δ-MoN in P63mc (+6.75% shear strain between [0001] and [1-100]) was studied in DFT-r2SCAN (remark: doubtful: the cells may differ in a second way, such as a distortion that only some of them made, so their differences needn't come from the stated change), where its D(E) averaged from about 0.4 eV below to about 0.4 eV above EF equals 0.397 states/eV per atom.
CuInAl in Amm2 ([100] axis strained by +1.5%, remaining dimensions unchanged) was studied in DFT-PBEsol, where its D(E) averaged from about 0.4 eV below to about 0.4 eV above EF equals 0.346 states/eV per atom.
Within DFT-PBEsol, ZrMn6Al3As3 in P-6m2 (+3% (0001) biaxial strain) is found to have a D(E) averaged from about 0.4 eV below to about 0.4 eV above EF of 0.588 states/eV per atom, a spin polarization ratio near the Fermi energy of -0.51 %, a maximum spin magnetic moment on a single atom of 2.078 μ_B, a strain energy per atom of 26.03 meV per atom and an average in-plane normal stress (+ tensile, − compressive) of 9.697 GPa.
Within DFT-PBEsol, TaNb3S8 in P2/m (+1.5% (001) biaxial strain) is found to have a D(E) averaged from about 0.4 eV below to about 0.4 eV above EF of 0.565 states/eV per atom, a strain energy per atom of 4.528 meV per atom and an average in-plane normal stress (+ tensile, − compressive) of 2.559 GPa.